DFT results

Calculations on Al5P2As2Bi (space group R3m) (-1% (0001) biaxial strain) with PBEsol yield a volume of 23.0 Å³/atom.
Calculations on SnMoS4 (space group Cm) with LDA yield a volume of 19.0 Å³/atom.
With r²SCAN+SOC, we obtain for WTa2SiC4 (space group P3m1) (-1.6% (0001) biaxial strain) a volume of 12.6 Å³/atom.
Calculations on CSi3Ge4 (space group P3m1) with GFN1-xTB (tight binding) yield a volume of 20.6 Å³/atom.
With HSE06+D3(BJ), we obtain for GeBiTe2Se (space group C2) (-1% biaxial strain in the (001) plane) a volume of 29.6 Å³/atom.
Calculations on Zr2SSeTe2 (space group P3m1) with rVV10 yield a volume of 28.1 Å³/atom.
With LDA, we obtain for Mo2WS5Te (space group Cm) a volume of 18.5 Å³/atom.
Calculations on InGa5Se5S (space group Cm) (at 2 GPa) with r²SCAN+D3(BJ) yield a volume of 23.4 Å³/atom.